Simulation summary

* Hf4Pd2AgAu5 (I4mm, tetragonal): MACE-MPA-0 (machine-learned potential) transverse elastic wave velocity in the polycrystal 1.663 km s⁻¹, Debye temperature (elastic) 212.3 K
* Tl2LiAgIBrCl2 (Pmm2, orthorhombic): HSE06 cell volume per atom 31 Å3/atom
* MgZnIn (11-20) surface (P-6m2, hexagonal), 13.9 Å slab: r2SCAN+SOC E_vac − EF 4.1 eV
* Ti4Ge2AlPb (P2/m, monoclinic): HSE06 calculated Eg 0.0 eV
* MgZr3Ti2 (110) surface (P4/mmm, tetragonal), 6.4 Å slab: r²SCAN E_vac − EF 3.7 eV
* Sc2Ni6Si, (100) film, about 8 Å thick (on the ordered crystal's own axes): HSE06 N(E) within ~0.2 eV of EF 0.436 states/eV per atom
* Ni6In2N (P4/mmm), neutral Ni vacancy (13-fold site), 36-atom cell: r²SCAN N(E) within ~0.4 eV of EF 0.725 states/eV per atom
* MgHfPt2Bi2 (Fdd2, orthorhombic), Mg_Pt[0], supercell size: 24 atoms: GGA-PBEsol N(E) within ~0.4 eV of EF 0.299 states/eV per atom
* Hg2MgBe2Se3Te2 (Cm, monoclinic): r²SCAN strong-absorption edge at α = 10 × 10⁴ cm⁻¹ 2.320 eV, spectral reflectance at 589 nm 28.10 %, index of refraction at 589 nm 3.224, 589 nm extinction coefficient 0.303, index of refraction at 193 nm 2.043, 193 nm extinction coefficient 2.137
* MgFe6Ge4 (10-11) surface (R-3m, rhombohedral), 4.2 Å slab: PBEsol+DMFT maximum long-time d-shell magnetic moment in the paramagnetic phase 1.662 Bohr magnetons, maximum instantaneous local moment of a d shell 2.291 Bohr magnetons, quasiparticle mass enhancement factor m*/mb 3.573
* Ba2Sr2Cu (P4/mmm, tetragonal), Sr_i[0], supercell size: 30 atoms: r²SCAN (remark: doubtful: the cell, or its vacuum, may be too small for this result) largest displacement magnitude among host-lattice atoms 2.468 Å
* Co2Ni3As2, (010) thin film, ~11 Å thick, indexed on the ordered crystal's axes, outermost Co replaced by Mn: N12 net magnetic moment μ 0.5 μB/atom
* Cs3PdH5 (P4/mbm), neutral Pd vacancy, 36-atom cell: optPBE-vdW total spin moment ms of the cell 0.003 Bohr magnetons, largest single-site spin moment (m_max) 0.000 Bohr magnetons
* VAlO3 (P2_1/m, monoclinic): GGA-PBEsol (remark: not the ground state) largest single-site spin moment (m_max) 1.623 Bohr magnetons
* KPbF2Br (Cmcm, orthorhombic): N12-SX calculated Eg 5.2 eV
* InSb-IV (Cmcm), Bi substituting for In (site 2 of 2), 1 in 12: HSE06 N(E) within ~0.4 eV of EF 0.312 states/eV per atom